Simulation summary

orthorhombic In2V2O7 [Pnma] / r2SCAN+U / energy of formation -2.18 eV per atom
KAu4Sn2 [I4/mcm], (100) surface / RPBE (remark: relaxed again to a volume 9% larger than its try's) / adsorption energy of C by RPBE 4.49 eV
trigonal BaMg2Sb2 [P-3m1] / r²SCAN / bulk modulus 40 GPa
hexagonal LaPdTl [P-62m], (11-21) surface plane / r²SCAN / adsorption energy of H by r2SCAN -0.54 eV / adsorption energy of S by r2SCAN -2.468 eV / adsorption energy of H less that of S by r2SCAN 1.93 eV
tetragonal La2MgSi2 [P4/mbm] / r²SCAN / bulk modulus 65 GPa
monoclinic Ta2Se3 [P2_1/m] / r2SCAN+rVV10 / density 9.98 g/cm³ / energy above competing phases 7 meV/atom / cohesive energy 5.83 eV/atom / states at Fermi level 0.38 per eV per atom [expt.: density = 10.04 g/cm³ (Mo2S3 type, X-ray density, X-ray diffraction)]
triclinic Li12BiFe4O3(HPO4)3(PO4)4(OH) [P1] / r2SCAN+U / shear modulus 33 GPa / Young's modulus 84 GPa
tetragonal MnCo5Ga2 [P4/mmm] / r²SCAN / largest atomic moment 3.32 μB / magnetisation 1.28 T / size of the spin polarisation at Fermi level 2 % / lead of parallel spins over the best other order 64 meV per magnetic atom
monoclinic PbZn16Si7O40 [Cm] / r²SCAN / density 3.91 g/cm³ / energy above competing phases 144 meV/atom / cohesive energy 4.44 eV/atom
InRuO4 [P21/c] / HSE / bulk modulus in HSE06 206 GPa / shear modulus in HSE06 90 GPa / Young's modulus in HSE06 235 GPa
Sr2AgZn7 [P-4m2], neutral Zn vacancy / r2SCAN+rVV10 / change of the net moment by a vacancy 0.00 μB
Sr2RhTaO6 [I4/m], (103) surface / r²SCAN (remark: may be polar) / surface energy 1.63 J/m²
ScZr3 [P63/mmc], (20-21) surface / the study of a molecule's splitting in DFT (r2SCAN, on a path from the gas that only a learned potential relaxed) (remark: on (20−21)) / barrier to splitting gaseous H2 in r2SCAN 0 eV
trigonal InSbSe [P-3m1] / r2SCANh / theoretical least direct gap 0.81 eV / theoretical band gap with spin-orbit coupling 0.66 eV / density 5.27 g/cm³ / energy above competing phases 12 meV/atom
monoclinic Hf2CuGe2 [C2/m], (20-1) surface plane / r²SCAN / surface energy 1.47 J/m²
tetragonal ScSn2 [I4_1/amd] / r²SCAN / energy of formation -0.47 eV per atom